First-principles data

We ran DFT-PBEsol on tetragonal Rb2RuO2Cl4 (I4/mmm) (remark: doubtful) and found that its hole mass (harmonic mean over directions) is 2.813 m_e.
When monoclinic Na5InO4 (P2/m) is calculated with DFT (LDA), the hole mass (harmonic mean over directions) is 3.512 m_e.
We ran DFT (LDA) on monoclinic CsInCl2 (C2/c) and found that its hole mass (harmonic mean over directions) is 0.801 m_e.
We ran DFT-PBEsol on tetragonal RaAuSF (P4/nmm) and found that its hole mass (harmonic mean over directions) is 0.422 m_e.
We ran DFT-r2SCAN on monoclinic Lu2C3N6 (C2/m) (remark: doubtful) and found that its hole mass (harmonic mean over directions) is 1.433 m_e.
We ran DFT-PBEsol on monoclinic Ca2ZnNAs (P21/m) and found that its hole mass (harmonic mean over directions) is 0.201 m_e, its shear modulus (Hill average) is 40.37 GPa, its Young's modulus (Hill average) is 100.2 GPa, its Poisson's ratio (Hill average) is 0.241 and its longitudinal speed of sound in a polycrystal is 5.384 km/s.
When tetragonal ordered SrS0.2Se0.8 (I4/mmm) is calculated with r2SCAN+D4, the hole mass (harmonic mean over directions) is 0.495 m_e.
When tetragonal BaPbMo2O8 (I-4) is calculated with DFT-PBEsol, the hole mass (harmonic mean over directions) is 2.551 m_e, the shear modulus (Hill average) is 21.83 GPa, the Young's modulus (Hill average) is 59.21 GPa, the highest zone-centre vibration of the computed cell is 884.7 cm⁻¹, the energy of mixing from PbMoO4 and BaMoO4 in the I41/a structure is 5.124 meV/atom and the Poisson's ratio (Hill average) is 0.356.
When rhombohedral AlSiTe (R-3m) is calculated with OFR2, the hole mass (harmonic mean over directions) is 0.357 m_e.
When tetragonal K3NbO4 (I4/mmm) is calculated with DFT (LDA) (remark: doubtful), the hole mass (harmonic mean over directions) is 0.601 m_e.
We ran DFT-r2SCAN on rhombohedral Mg2CdTeO6 (R3) (remark: doubtful) and found that its hole mass (harmonic mean over directions) is 1.951 m_e.
When KNaAu2S2 (Amm2) is calculated with DFT-r2SCAN, the hole mass (harmonic mean over directions) is 0.886 m_e.